According to DFT-r2SCAN, zirconium atom replacing nickel at the Σ3 [1-10](112) symmetric tilt grain boundary in NiAl of CsCl type (energetically preferred site, 0.80 nm² of boundary area per solute atom) has a minimum Zr-Al distance from the solute of 2.58 Å, a minimum Zr-Ni distance from the solute of 2.74 Å, a Bader charge of solute Zr of 0.86 e and a zirconium solute atomic volume from Voronoi analysis of 14.0 Å³.